{"formula": "W2N", "sg": "I41/amd", "case": "Ni on N's site", "xc": "RPBE on r2SCAN geometries", "remark": "not checked against measurements; the host's order may not be its lowest", "Ni impurity formation energy, referenced to bulk Ni and N2 [eV]": 3.16}
{"formula": "amorphous In-Zn oxide (In:Zn = 1:3)", "case": "In atom (bonded to 5 O; to 6 O without the defect; 3.78 Å from the defect) at interstitial H (charge +1; as a hydroxyl; nearest metals Zn at 2.4 Å, Zn at 2.5 Å, In at 2.6 Å, In at 2.9 Å and Zn at 2.9 Å)", "xc": "HSE06 on r2SCAN geometries", "remark": "such values missed their lab check, which had only other elements; a learned potential made the glass; includes a lasting rearrangement of the glass", "quadrupole coupling constant C_Q of ¹¹⁵In [MHz]": 290}
{"formula": "monoclinic ZrO2", "case": "Ge-Si pair (GeZr–SiZr), charge 0, atom: O with 1 Si at 1.67 Å and 2 Zr at 2.34 to 2.38 Å, 1.7 Å from the defect", "xc": "r2SCAN ΔSCF", "remark": "such values missed their lab check", "oxygen 1s core-electron binding energy minus its value at the same site in the defect-free lattice [eV]": 0.27, "O 1s binding energy minus its site-averaged value in the defect-free lattice [eV]": 0.49, "O 1s BE shift due to initial-state effects, relative to the same lattice site in the pristine bulk [eV]": -0.04, "final-state term of the O 1s CLS (referenced to the equivalent site in the defect-free bulk) [eV]": 0.31}
{"formula": "bare wurtzite ZnO(10-10)", "case": "recoil ejection of Zn from the surface, 9.847 eV primary knock-on atom Zn, 0.34 Å deeper than the outermost atom, 3 Zn–O bonds to the slab, directed along the normal toward vacuum, 1.34 nm² cell, 0 K, one simulation", "xc": "r2SCAN molecular dynamics", "E⊥(Zn) at t = 9.73 fs [eV]": 9.20, "E⊥(Zn) at t = 20.5 fs [eV]": 7.46, "E⊥(Zn) at t = 32.82 fs [eV]": 5.25, "E⊥(Zn) at t = 45.03 fs [eV]": 3.77, "E⊥(Zn) at t = 62.19 fs [eV]": 2.58, "E⊥(Zn) at t = 83.18 fs [eV]": 1.47}
{"formula": "a-InGaZnO4 (cooling rate 3 K/ps)", "case": "In atom (neighbours O at 2.04, 2.07, 2.10, 2.24, 2.30 and 2.62 Å; nearest metal Ga at 2.95 Å; 3.1 Å from the defect) at interstitial H (charge +1; as a hydroxyl; nearest metals Ga at 2.5 Å, In at 2.7 Å, Ga at 2.9 Å, In at 3.1 Å and Zn at 3.1 Å)", "xc": "r2SCAN ΔSCF", "remark": "not checked against measurements; a learned potential made the glass; without the cell's charged background, about 0.2 eV higher per unit of positive charge", "indium 3d core-level binding energy minus its mean value in the film without defects [eV]": 0.11}
{"formula": "hexagonal La2O3", "sg": "P-3m1", "case": "Ni atom occupying a La lattice site (NiLa), net spin moment: 2 μB for charge -1, 1 μB for charge -2, metastable defect configuration for charge -2", "xc": "DD-r2SCAN", "remark": "it has rearranged away from the named sites; the host also self-traps holes; such values missed their lab check", "vertical emission energy for radiative capture of a hole by the defect in charge state -2 [eV]": 2.92}
{"formula": "alpha-AlF3", "sg": "R-3c", "case": "S on F's site", "xc": "r2SCAN with HSE06 band edges", "remark": "an unsure finite-size correction; the carriers may be the host's own; a charge may not be stable; the host's gap may be too narrow; this method missed its lab check", "(4+/3+) defect level above the top of the valence band [eV]": 1.00, "(4+/3+) defect level below the bottom of the conduction band [eV]": 9.51}
{"formula": "unsupported (100) slab of rutile GeO2 (space group P42/mnm) containing 6 cation layers", "case": "2×2 supercell, 3 HF adsorbed on each surface per 51 Å² cell", "xc": "r2SCAN on r2SCAN+rVV10 geometries", "remark": "not checked against measurements; sensitive to the arrangement of H", "abs(E_vac(top face) − E_vac(bottom face)) [eV]": 0.53}
{"formula": "Ru at the Ta-terminated Cu(111)/B1-TaN(111) coincidence interface", "case": "solute on the most compressed Cu site, one per 0.72 nm², 13:9 cell match, 13.9° rotation, TaN strain -2.3% and -2.3%", "xc": "DFT-r2SCAN", "remark": "not checked against measurements; an idealized interface, with no sites tried inside the TaN; the partner has distorted; the solute relaxes over 1 Å off that site", "E_seg relative to a substitutional site in bulk Cu (negative if bound) [eV]": -0.37}
{"formula": "h-BN", "sg": "P63/mmc", "case": "C on N's site next to C on N's site, at the measured lattice, charge +1, spin 1/2, about C2v symmetry, nucleus: C with 3 B at 1.51 to 1.54 Å, part of the defect and with the most spin, mean of 2 alike", "xc": "r2SCAN on HSE06 geometries", "spin-up minus spin-down electron count in the atom's Voronoi cell [electrons]": 0.281}
{"formula": "adsorbate-free Ta(110)", "case": "surface Ta atom (bonded to 10 Ta, and to O of the adsorbate; level with the adsorbate-free surface's top heavy atom; one of 2 alike) beside reacted iPrOH (split into C3H7O (on Ta) and H (on Ta)), 0.81 nm⁻² coverage", "xc": "RPBE ΔSCF on r2SCAN+rVV10 geometries", "remark": "other products may be lower", "Ta 4f7/2 core-level binding energy relative to EF (calibrated against one experimental peak) [eV]": 22.02, "Ta 4f7/2 binding energy shift relative to the substrate peak [eV]": 0.45}
{"formula": "aqueous HO2⁻ oxidizing the Si-Si bond of the silicon model cluster SiH3-SiH3", "case": "extra explicit H2O: 4, etchant: 1 mol/L, path: alternative to lowest found, mechanism: multistep oxidation", "xc": "ωB97M-V/SMD//B3LYP-D4", "remark": "this method missed its lab check", "Δ‡G at 25 °C (greatest increase from the reactants or any preceding local minimum) [kJ mol⁻¹]": 60.0}
{"formula": "AlN(0001), with OH on three in four of the top Al atoms and H2O on the rest, after adsorbing 8.0 HCl per nm²", "case": "removal of one surface atom as AlCl3(g), 1.00 nm² cell", "xc": "HSE06//r2SCAN+rVV10", "remark": "not checked against measurements; a rebuilt layer, which a real surface needn't reach; an upper bound; the polar slab has an unscreened field; the starting surface has a lower form", "E_removal (easiest site found, any ligands from the surface) [eV]": 2.10}
{"formula": "glassy La2Si2O7", "case": "reaction La-O + NH3 → La-NH2 + H-O of one molecule with one La-O bond, typical La–O bond of 2.68 Å, with 7 O around the attacked La and 1 Si plus 3 La on the leaving O, at angles of 88°, 102° and 105° to the bond, bare site", "xc": "r2SCAN+rVV10", "remark": "a learned potential made the glass", "Bader charge on the attacked La atom [e]": 2.19, "Bader effective charge of the departing O atom [e]": -1.54}
{"formula": "gas-phase reaction (MeCp)PtMe3 + CH3CH2OH → Pt(CH3CH2O)(CH3)3 + MeCpH", "case": "MeCpH: 1-methylcyclopentadiene", "xc": "PW6B95-D3(BJ)//ωB97X-D3(BJ)", "remark": "the same calculation in ωB97M-V missed its lab check on activation energies; the saddle lies below the separated products", "enthalpy of activation at 298 K (singlet pathway, from separated reactants) [kJ mol⁻¹]": 88.4}
{"formula": "monoclinic HfO2", "sg": "P21/c", "case": "C on O's site next to La on Hf's site, charge -2, spin 1/2, on the O site with 4 Hf at a mean 2.20 Å, about C1 symmetry, nucleus: O with 3 Hf at 2.04 to 2.17 Å, 2.85 Å from the atom with the most spin", "xc": "DFT-HSE06", "isotropic part of the ¹⁷O hyperfine tensor [MHz]": -12.2, "anisotropic ¹⁷O hyperfine coupling constant b (A∥ = a + 2b) [MHz]": -4.68, "oxygen-17 quadrupole coupling constant (QCC) [MHz]": -0.84, "EFG asymmetry parameter η": 0.65, "spin-up minus spin-down electron count in the atom's Voronoi cell [electrons]": 0.032, "s-orbital spin population in the atom's PAW sphere [electrons]": 0.002}
{"formula": "amorphous indium gallium oxide with an atomic In:Ga ratio of 3:1", "case": "O atom (bonded to 1 In and 2 Ga; 2.67 Å from the defect) at an O vacancy holding one H (charge +1; as H on metal; the missing O was bonded to 3 In and 1 Ga; nearest metals In at 2.0 Å, In at 2.1 Å, Ga at 2.1 Å, In at 2.7 Å and Ga at 3.7 Å)", "xc": "HSE06 on r2SCAN geometries", "remark": "such values missed their lab check; a learned potential made the glass", "C_Q(¹⁷O) [MHz]": 5.40}
{"formula": "In-Ga-Zn oxide (amorphous, 4:1:1 metal atomic ratio)", "case": "O atom (bonded to 3 In and 2 Zn; 2.94 Å from the defect) at interstitial H (charge -1; as H on metal; nearest metals Zn at 1.7 Å, In at 1.9 Å, In at 3.1 Å, Zn at 3.2 Å and In at 3.2 Å)", "xc": "DFT-r2SCAN", "remark": "not checked against measurements; a learned potential made the glass; usually not the lowest form at this charge; without the cell's charged background, about 0.2 eV higher per unit of positive charge; with the core hole its sign may differ", "initial-state O 1s core-level shift (CLS) from the mean O binding energy in the defect-free film [eV]": -0.37, "initial-state oxygen 1s core-electron binding energy minus that of the same atom without the defect [eV]": 0.10}
{"formula": "bare anatase TiO2(101)", "case": "reaction MeOH → OMe* + H* (dissociative adsorption), 1.16 nm² cell", "xc": "HSE06-D3(BJ)//r2SCAN+rVV10", "remark": "not checked against measurements", "binding energy of the reactant to the surface (negative if bound) [eV]": -1.10, "energy change on forming the product from the separated reactants [eV]": -0.83}
{"formula": "bare (010)-oriented β-Ga2O3 surface", "case": "O atom (bonded to C, and to Ga of the surface) of intact adsorbed acetylacetone (enol), 0.73 nm⁻² coverage", "xc": "r2SCAN+rVV10", "remark": "the surface is metastable, as it has a lower form; at best metastable, as a reacted form is lower; a bond of the surface opens", "r(O-C) [angstrom]": 1.27, "O–Ga bond length to the surface [angstrom]": 1.88, "height h above the top non-H atom of the adsorbate-free slab [angstrom]": 1.4}
{"formula": "gaseous SiH3(SH)", "case": "name: (sulfanyl)silane", "xc": "G0W0@ωB97X-D3(BJ)//ωB97X-D3(BJ)", "ionization energy of occupied level 1, counted from the highest, degenerate levels grouped [eV]": 10.1, "ionization energy of occupied level 2, counted from the highest, degenerate levels grouped [eV]": 12.0, "ionization energy of occupied level 3, counted from the highest, degenerate levels grouped [eV]": 12.9, "ionization energy of occupied level 4, counted from the highest, degenerate levels grouped [eV]": 13.2, "ionization energy of occupied level 5, counted from the highest, degenerate levels grouped [eV]": 14.7, "ionization energy of occupied level 6, counted from the highest, degenerate levels grouped [eV]": 18.2}
{"formula": "bare RuAl(110)", "case": "ordered monolayer of the thiol C2H6S (R-SH → RS* + ½ H2, R = ethyl), 5.32 molecules per nm², 2 per cell", "xc": "r2SCAN+rVV10 on rev-vdW-DF2 geometries", "remark": "not checked against measurements; r2SCAN+rVV10's magnetism here may be an artefact", "average reaction energy per adsorbate (uncoated surface and gas as reference, negative = favourable) [eV]": -2.21, "substrate work function before coating [eV]": 4.81}
{"formula": "elementary step BF3* + * → BF2* + F* on Pt(111)", "xc": "harmonic transition-state theory on r2SCAN+rVV10//rev-vdW-DF2", "remark": "the same calculation in rev-vdW-DF2 missed its lab check on barriers", "lg(k_fwd/s⁻¹) at 200 °C": -1.7, "lg(k_fwd/s⁻¹) at 300 °C": 0.6, "lg(k_fwd/s⁻¹) at 400 °C": 2.2, "300 °C reverse rate constant per site at unit coverages, log10(k/s⁻¹)": 11.1, "log₁₀ of the surface reaction probability per collision from the gas phase at 300 °C": -11.3}
{"formula": "otherwise H-saturated Si(111) surface", "case": "band of the Si-Si stretch of SiH2 bonded to two Si (mixed with the Si-Si stretch of SiH3 bonded to Si; one mode per cell) at the reacting site after the step Si2H6(g) → Si2H5* + H* (at two neighbouring top atoms (bare Si and bare Si)), supercell cross-section 1.2 nm²", "xc": "DFT-PBEsol", "remark": "not checked against measurements; the product may have lower forms", "infrared intensity per cell for polarization perpendicular to the surface [km/mol]": 0.0}
{"formula": "CdI2-type HfS2", "case": "vanadium atom occupying a Hf lattice site", "xc": "DD-RSH-CAM", "remark": "a charge may not be stable; unreliable, as a larger cell changes the relaxation energy greatly; this method missed its lab check on levels", "reorganisation energy λ for hole capture by a centre of charge -2 [eV]": 0.48, "average phonon energy ⟨ħω⟩ for hole trapping at a defect of charge -2 [meV]": 32}
{"formula": "In-Ga-Zn oxide (amorphous, 1:1:4 metal atomic ratio)", "case": "O atom (bonded to 4 Zn; 2.99 Å from the defect) at an O vacancy (charge +2; the missing O was bonded to 1 In, 1 Ga and 2 Zn; nearest metals Zn at 2.6 Å, In at 2.6 Å, Ga at 2.7 Å, Zn at 2.8 Å and Ga at 3.2 Å)", "xc": "DFT-r2SCAN", "remark": "not checked against measurements; a learned potential made the glass; without the cell's charged background, about 0.2 eV higher per unit of positive charge; with the core hole its sign may differ", "initial-state O 1s core-level shift (CLS) from the mean O binding energy in the defect-free film [eV]": 0.46, "initial-state oxygen 1s core-electron binding energy minus that of the same atom without the defect [eV]": 0.51}
{"formula": "indium substituting for hafnium near the interface of amorphous HfO2 on amorphous InGa3Zn2O8", "case": "z = 5.7 Å into a-HfO2 (z = 0 at interface 1), bonding neighbors: 7 O", "xc": "HISS", "remark": "one site in one model; a metastable level in HSE06; the same calculation in HSE06 missed its lab check", "Et − Ev (0/-1), a-InGa3Zn2O8 [eV]": 1.59}
{"formula": "gas-phase dissociative electron attachment e⁻ + Ru(acac)2(cod) → Ru(acac)(cod)⁻ + acac", "case": "acac: acetylacetonato, cod: 1,5-cyclooctadiene", "xc": "ωB97M-V//ωB97X-D3(BJ)", "remark": "not checked against measurements", "thermochemical threshold at 0 K [eV]": 1.92}
{"formula": "first transition state in the aqueous cleavage of the Si-O bond of Si(OH)2F-OH by acid hydrolysis with H3O⁺", "case": "3 further explicit waters, etchant at 1 mol/L, associative path; at this point: Si-O forms", "xc": "ωB97M-V/SMD//B3LYP-D4", "bond order (Wiberg) of the Si–O linkage to the departing fragment": 0.72, "IAO charge on the central Si atom [e]": 1.97, "IAO charge on the leaving O [e]": -0.88, "Wiberg index of the developing Si···O bond": 0.21}
{"formula": "amorphous TiSi2O6", "case": "one Ne atom, at one cell's bottleneck, in a ring of 3 Ti, 4 Si and 7 O atoms, centred 2.22 Å from the nearest atom of the undisturbed glass, closest contact Ne to O 2.40 Å", "xc": "rev-vdW-DF2 on r2SCAN+rVV10 geometries", "remark": "not checked against measurements; a learned potential made the glass", "overall permeation barrier along the optimal minimum-energy path (MEP) through the glass, referenced to the isolated gas species [eV]": 0.58}
{"formula": "2H-WSe2", "sg": "P6_3/mmc", "case": "O-Ta pair (OSe–TaW), 2H polytype, at the measured lattice, charge -1, Cs symmetry, local vibrational mode: the 3rd highest of 4", "xc": "DFT-r2SCAN", "harmonic ¹⁶O → ¹⁸O isotope shift for the defect O atom [cm-1]": -26.7}
{"formula": "diamond (C)", "case": "Sn-C pair (Sn_{C}–C_{i}), charge -1, Cs symmetry, local vibrational mode: the 5th highest of 5 found about its light atoms, mostly of atoms other than the defect's C", "xc": "DFT-r2SCAN", "remark": "the defect has a further local mode, which wasn't calculated", "¹²C→¹³C isotope shift of the harmonic frequency for the defect's C atom [cm-1]": -2.2}